Simulation summary

When CoAl (Pm-3m) (in shear on (123) along [11-1], other stresses relaxed) is calculated with DFT-r2SCAN (remark: run without spin, though a magnetic state lies lower at the highest stress), the ρv² of the slowest elastic wave under 21% shear strain is 13.9 GPa.
We ran r2SCAN+rVV10 on BN (P6$_3$/mmc) (layered hexagonal, tensile strain along [2$\bar{1}$$\bar{1}$0], remaining stress components relaxed to zero) and found that its smallest Christoffel matrix eigenvalue ρv² over all directions at 18.8% tensile strain is 5.9 GPa and its smallest Christoffel matrix eigenvalue ρv² over all directions at 22.5% tensile strain is 9.4 GPa.
We ran DFT-PBEsol on Co (P63/mmc) (in hydrostatic tension) (remark: past the first instability in PBEsol) and found that its lowest acoustic tensor eigenvalue ρv² at 8% average linear strain is 46.8 GPa and its lowest acoustic tensor eigenvalue ρv² at 12% average linear strain is 29.3 GPa.